First-principles data

formula  system  theory  result
polar o-Hf<sub>0.5</sub>Zr<sub>0.5</sub>O<sub>2</sub> with 6.25% of the cations replaced by Ca and 3.12% of the O sites left vacant as compensation  (001) thin film under 0% biaxial strain, one quasirandom Hf<sub>15</sub>Zr<sub>15</sub>Ca<sub>2</sub>O<sub>62</sub> supercell  r²SCAN+rVV10  density 7.848 g/cm³; effective polar phonon frequency 301 cm-1
solid Ga2(OSiMe3)2H4  molecular crystal, sp. gr. C2/c, Z(primitive) = 2, assumed isotypic with the Al analogue  rev-vdW-DF2  density 1.524 g/cm³; lattice constant along the unique axis 6.729 Å